Computed values

HSE12s gives a neutral silicon-site vacancy (site 3 of 4) in Sn3Si4C3 in #1 (periodic cell with 30 atoms) (remark: doubtful: a label or description may not fit the structure that was computed) a density of electronic states g(E) within roughly 0.4 eV on either side of the Fermi level of 0.180 states/eV per atom.
HSE12s gives Hf2Zr2Ir2CoNi in #115 a density of electronic states g(E) within roughly 0.4 eV on either side of the Fermi level of 0.411 states/eV per atom, a near-E_F spin polarization of 25.46 % and a maximum local spin moment of 1.989 Bohr magnetons.
DFT (r2SCAN) gives iron incorporated on the platinum sublattice in Pt2CuAl2 in #127 (on 1 of 12 sublattice sites) a density of electronic states g(E) within roughly 0.4 eV on either side of the Fermi level of 0.258 states/eV per atom.
DFT (PBEsol) gives Zn substituting for Mg in MgSc2CSn in P2/m (1 in 6) a density of electronic states g(E) within roughly 0.4 eV on either side of the Fermi level of 0.213 states/eV per atom.
vdW-DF3-opt1 predicts that Bi substituting for Pt (site 3 of 3) in Pt3Al in P4/mbm (1 in 24) has a density of electronic states g(E) within roughly 0.4 eV on either side of the Fermi level of 0.436 states/eV per atom.
LAK predicts that lead incorporated on the bismuth sublattice in La4BiAsSe2 in #10 (Pb doping level: 25%) has a density of electronic states g(E) within roughly 0.4 eV on either side of the Fermi level of 0.407 states/eV per atom.
hybrid DFT (HSE06) gives copper incorporated on the silicon sublattice (6-fold site) in Zr2Ni12Si7 in #147 (on 1 of 14 sublattice sites) (remark: doubtful: the average over energy may be far from the value at the Fermi level itself, and can even change the other way) a density of electronic states g(E) within roughly 0.4 eV on either side of the Fermi level of 0.268 states/eV per atom.
r²SCAN+SOC gives SrZn4Ge3 in #123 a density of electronic states g(E) within roughly 0.4 eV on either side of the Fermi level of 0.200 states/eV per atom.
DFT (PBEsol) gives Au substituting for Fe in Sc2FeCo3 in R-3m (1 in 4) a density of electronic states g(E) within roughly 0.4 eV on either side of the Fermi level of 1.122 states/eV per atom, a near-E_F spin polarization of -31.79 %, a net magnetic moment of the simulation cell (spin only) of 13.74 Bohr magnetons and a maximum local spin moment of 1.913 Bohr magnetons.
OFR2 predicts that Mg3YCu8 in #8 has a density of electronic states g(E) within roughly 0.4 eV on either side of the Fermi level of 0.461 states/eV per atom.
DFT (r2SCAN) predicts that Ba2MgGa4Al3 in #115 has a density of electronic states g(E) within roughly 0.4 eV on either side of the Fermi level of 0.291 states/eV per atom.
DFT (PBEsol) gives a neutral aluminum-on-zirconium antisite in Zr2PtPdAl2 in #187 (periodic cell with 36 atoms) a density of electronic states g(E) within roughly 0.4 eV on either side of the Fermi level of 0.578 states/eV per atom.
rVV10 predicts that bismuth incorporated on the tellurium sublattice (next to 1 Ti and 2 Zr) in ZrTiTe4 in #10 (on 1 of 16 sublattice sites) has a density of electronic states g(E) within roughly 0.4 eV on either side of the Fermi level of 0.528 states/eV per atom.
DFT (r2SCAN) predicts that S substituting for N (next to 6 Ti) in Ti2V2AlN3 in P63/mmc (16.7% S) has a density of electronic states g(E) within roughly 0.4 eV on either side of the Fermi level of 0.586 states/eV per atom.
r²SCAN+SOC gives vanadium incorporated on the hafnium sublattice (site 2 of 2) in Hf5NbN6 in #155 (on 1 of 20 sublattice sites) a density of electronic states g(E) within roughly 0.4 eV on either side of the Fermi level of 0.295 states/eV per atom.
rSCAN gives Ta substituting for V (6-fold site) in V4C3Si in P63/mmc (12.5% Ta) a density of electronic states g(E) within roughly 0.4 eV on either side of the Fermi level of 0.593 states/eV per atom.
DFT (r2SCAN) gives nickel incorporated on the palladium sublattice in CaPdPtGe2 in #119 (on 1 of 5 sublattice sites) a density of electronic states g(E) within roughly 0.4 eV on either side of the Fermi level of 0.480 states/eV per atom.
rMS-RPBEl predicts that cadmium incorporated on the indium sublattice (12-fold site) in HfCoIn5 in #123 (on 1 of 20 sublattice sites) has a density of electronic states g(E) within roughly 0.4 eV on either side of the Fermi level of 0.448 states/eV per atom.
DFT (PBEsol) predicts that a neutral iridium-site vacancy in Ir2Rh9Co in #123 (periodic cell with 48 atoms) (remark: not the ground state) has a density of electronic states g(E) within roughly 0.4 eV on either side of the Fermi level of 1.291 states/eV per atom, a near-E_F spin polarization of -1.35 %, a net magnetic moment of the simulation cell (spin only) of 8.278 Bohr magnetons and a maximum local spin moment of 1.732 Bohr magnetons.
hybrid DFT (HSE06) predicts that the neutral nitrogen self-interstitial in Hf3Zr4TiN8 in #8 (periodic cell with 48 atoms) has a density of electronic states g(E) within roughly 0.4 eV on either side of the Fermi level of 0.265 states/eV per atom.
DFT (r2SCAN) predicts that gold incorporated on the platinum sublattice in PtPd3 in #187 (Au doping level: 25%) has a density of electronic states g(E) within roughly 0.4 eV on either side of the Fermi level of 1.623 states/eV per atom.
hybrid DFT (HSE06) predicts that Cd substituting for In (6-fold site) in In7Sn3 in P63mc (1 in 28) has a density of electronic states g(E) within roughly 0.4 eV on either side of the Fermi level of 0.462 states/eV per atom.
DFT (r2SCAN) gives lead incorporated on the platinum sublattice (next to 4 Mn, 6 Ni and 2 Pt) in MnFePt2Ni4 in #25 (on 1 of 8 sublattice sites) a density of electronic states g(E) within roughly 0.4 eV on either side of the Fermi level of 0.484 states/eV per atom, a near-E_F spin polarization of -37.74 % and a maximum local spin moment of 3.924 Bohr magnetons.
DFT-LDA gives Cu2ZrTe3 in C2/m a density of electronic states g(E) within roughly 0.4 eV on either side of the Fermi level of 0.134 states/eV per atom.
hybrid DFT (HSE06) predicts that neutral hydrogen in an interstitial position in Nb2MoAl3N6 in #156 (periodic cell with 48 atoms) (remark: doubtful: the cells may differ in a second way, such as a distortion that only some of them made, so their differences needn't come from the stated change) has a density of electronic states g(E) within roughly 0.4 eV on either side of the Fermi level of 0.254 states/eV per atom.
DFT (r2SCAN) gives HfTa2NbC4 in #25 a density of electronic states g(E) within roughly 0.4 eV on either side of the Fermi level of 0.304 states/eV per atom.
r²SCAN+SOC predicts that molybdenum incorporated on the tantalum sublattice in Ti3TaRu2 in #123 (on 1 of 4 sublattice sites) has a density of electronic states g(E) within roughly 0.4 eV on either side of the Fermi level of 0.625 states/eV per atom.
hybrid DFT (HSE06) gives NbRu3Al2 in P4/mmm a density of electronic states g(E) within roughly 0.4 eV on either side of the Fermi level of 0.265 states/eV per atom.
hybrid DFT (HSE06) predicts that titanium incorporated on the niobium sublattice (6-fold site) in Nb3Si2 in #127 (on 1 of 18 sublattice sites) has a density of electronic states g(E) within roughly 0.4 eV on either side of the Fermi level of 0.431 states/eV per atom.
hybrid DFT (HSE06) gives chlorine incorporated on the sulfur sublattice (next to 3 Sn) in a sheet of TaSn2S4Se2 (on 1 of 12 sublattice sites) a density of electronic states g(E) within roughly 0.4 eV on either side of the Fermi level of 0.217 states/eV per atom.
DFT (r2SCAN) gives a neutral palladium-site vacancy (site 1 of 3) in Pd5Au2Cu in #55 (periodic cell with 32 atoms) a density of electronic states g(E) within roughly 0.4 eV on either side of the Fermi level of 1.021 states/eV per atom.
mBEEF predicts that Co substituting for Ni (site 1 of 2) in SrNi4O8 in R-3m (25% Co) has a density of electronic states g(E) within roughly 0.4 eV on either side of the Fermi level of 0.386 states/eV per atom, a near-E_F spin polarization of 88.21 %, a net magnetic moment of the simulation cell (spin only) of 1 Bohr magnetons and a maximum local spin moment of 0.351 Bohr magnetons.